Calculated properties

Crystal & System & Theory & Remark & Result \\
\hline
Mo(110)-(2×1)-O (θ = 1/2, 3-fold hollow sites) & Si atom (in H6NSi3; bonded to 2 H and N, and to Mo of the surface) of reacted trisilylamine (split into H6NSi3 (on Mo and O) and 3 × H (on Mo)), surface coverage 0.89 nm⁻² & r²SCAN ΔSCF on r²SCAN+rVV10 geometries & not checked against measurements; other products may be lower & Si 2p3/2 binding energy plus the adsorbate-free surface's work function, minus the 2p3/2 binding energy of Si bonded to 3 H and N in gaseous SiH3(NSi2H6) -2.19 eV; initial-state part of the Si 2p3/2 shift (relative to Si bonded to 3 H and N in gaseous SiH3(NSi2H6), after adding the adsorbate-free surface's work function) 0.74 eV; final-state (screening) part of the Si 2p3/2 shift (relative to Si bonded to 3 H and N in gaseous SiH3(NSi2H6), after adding the adsorbate-free surface's work function) -2.93 eV \\
amorphous Al2O3 with 7.2 OH per nm² & Si atom (in Br3Si; bonded to 3 Br, and to O of the surface) of reacted SiBr4 (split into Br3HOSi (with OH from the slab, with no bond to the surface) and Br (on Al)), coverage 0.90 per nm² & r²SCAN ΔSCF on r²SCAN+rVV10 geometries & not checked against measurements; one small patch, and a learned potential made the glass; the surface is metastable, as it has a lower form; other products may be lower & ΔBE(Si 2p3/2) vs. gas-phase SiBr4 (reference Si bonded to 4 Br) -1.50 eV; Si 2p3/2 XPS shift due to initial-state effects, relative to Si with 4 bonded Br neighbors in SiBr4 vapor -1.01 eV; final-state component ΔE_final of the Si 2p3/2 shift from Si bonded to 4 Br in SiBr4 gas -0.49 eV \\